Simulation summary

Formula & System & Theory & Remark & E$_{el}$(adduct intermediate) − E$_{el}$(separated reactants) [kJ/mol] \\
\hline
the aqueous cleavage of the B-O bond of BF2-OSi(OH)3 (a cluster model of borosilicate glass) by F⁻ & 3 further explicit waters, etchant at 1 mol/L, associative path & ωB97M-V/SMD//B3LYP-D4 & this method missed its lab check & -128.7 \\